Computed values

[DFT (r2SCAN)] N DB with two Si back bonds near the Si3N4/Al0.25Ga0.75N interfaces on the polar faces, 2.7 Å into the amorphous Si3N4 from interface 1, the metal face, (0001), of Al0.25Ga0.75N against Si3N4, total charge 0, reaction: N-H → bare N + H on a nearby anion (remark: one path at one site in one model; not checked against measurements): forward barrier = 0.98 eV, reverse barrier = 0.23 eV, reaction energy (final less initial state) = 0.75 eV
[PBE0-D3(BJ)//ωB97X-D3(BJ)] gaseous GeH3(OtBu), name: (tert-butoxy)germane (remark: not checked against measurements): vertical ionization energy = 9.40 eV, adiabatic ionization energy = 8.88 eV
[CCSD(T)//ωB97X-D3(BJ)] dissociative (e,2e) ionization of gas-phase MoBr(CO)3 to CO⁺ and neutral MoBr(CO)2 (remark: not checked against measurements; a ground state's spin is unsure): thermochemical threshold energy at 0 K = 15.86 eV
[r2SCAN+rVV10] Si27C18O45H54 model of organosilicate glass (SiCOH) with a methyl-to-silicon ratio of 2:3, reaction Si-CH3 + NH3 → Si-NH2 + CH4 of one molecule with one Si-CH3 bond, 1.83 Å bond selected for a low-energy activated complex, first shell of 3 O and 1 C for the attacked Si, 3 H and 1 Si for the leaving C, Si–C–neighbor angles 110°, 110°, 113° (remark: this method missed its lab check on reaction energies; the glass is a bond-switching model): free energy of reaction (each gas at 1 bar, with the by-product removed to the gas, 25 °C) = -0.70 eV, free energy of reaction (each gas at 1 bar, with the by-product removed to the gas, 400 °C) = -0.66 eV, free energy of reaction (each gas at 1 bar, with the by-product removed to the gas, 900 °C) = -0.61 eV
[transition-state theory on optB88-vdW//r2SCAN+rVV10] bare TiN(100) surface, reaction [C4H7O]* + RuCp2 → C5H5* + [C4H7O]Ru(C5H5)* (RuCp2 = bis(cyclopentadienyl)ruthenium) at a full inhibitor layer of butanal (bound by butanal → C4H7O* + ½ H2; 5.6 per nm²), in-plane cell area 1.78 nm², pressure of the gas 10 Pa (remark: not checked against measurements; from a constrained structure, not a true saddle; the final products' energy is unknown; with estimated vibrations): log10 of the net rate per site in s⁻¹, ignoring competing reactions (150 °C) = -58.4, log10 of the net rate per site in s⁻¹, ignoring competing reactions (250 °C) = -47.2, log10 of the net rate per site in s⁻¹, ignoring competing reactions (350 °C) = -39.6
[rev-vdW-DF2] SiH3Cl adsorbate on a clean CoSi2(111) substrate ending in a Si/Co/Si trilayer, coverage 0.91 per nm², reacted: split into SiH3 (on Co and Si) and Cl (on Co and Si), 1 Si-Cl bond opened (remark: not checked against measurements; other products may be lower): reactive adsorption energy from the gas (negative if exothermic) = -1.13 eV
[B2GP-PLYP-D3(BJ)//ωB97X-D3(BJ)] gas-phase dissociative ionization e⁻ + W(CO)5(CNMe) → W(CO)5⁺ + CNMe + 2 e⁻, CNMe: methyl isocyanide (remark: not checked against measurements): thermochemical threshold energy at 0 K = 10.72 eV
[r2SCAN with HSE06 band edges] zincblende Ge0.5Si0.5 [F-43m, no. 216], barium atom occupying a silicon lattice site, Δμ_i = 0 for all elements, relative to the elemental phases (remark: not converged with the cell's size; not checked against measurements): formation energy with Fermi level in mid gap = 2.76 eV, most stable charge with Fermi level in mid gap = 0.00 e
[B3LYP-D4/C-PCM with no outer waters] aqueous species VOF5²⁻, geometry: octahedral, multiplicity: 1: shortest bond length from V to F = 1.851 Å, longest bond length from V to F = 2.023 Å, bond length from V to oxo = 1.598 Å
[DFT (r2SCAN)] amorphous In-Ga-Zn oxide (In:Ga:Zn = 4:2:3), O atom (bonded to 2 In and 1 Ga at 1.82 to 2.11 Å), defect-free, quenched sample 2 (remark: such values missed their lab check; a learned potential made the glass): quadrupole coupling C_Q of ¹⁷O = 4.00 MHz, field-gradient asymmetry η = 0.56
[transition-state theory on ωB97M-V//PBE0-D3(BJ)] gas-phase reaction SnH3Me → SnH2 + CH4 (remark: not checked against measurements): log10 of the high-pressure rate constant in s⁻¹ (200 °C) = -12.8, log10 of the high-pressure rate constant in s⁻¹ (300 °C) = -8.1, log10 of the high-pressure rate constant in s⁻¹ (400 °C) = -4.9
[r2SCAN+rVV10] Si(111), with one F on each top Si atom, etch step (*Si)SiF3 + HCl(g) → *SiH + SiClF3(g) (HCl breaking the last Si-Si back bond; once the site has reacted with 2 F2), 1.15 nm² cell (remark: an adsorbed atom starts beneath the surface; its k-points omit Γ, so the gap may be too wide; may include the relief of strain in an etched pit; other bonds change too; the product probably lies well above its usual form): highest occupied level of the slab (after the step, with any gaseous product gone, relative to vacuum) = -6.85 eV, lowest unoccupied level of the slab (after the step, with any gaseous product gone, relative to vacuum) = -5.34 eV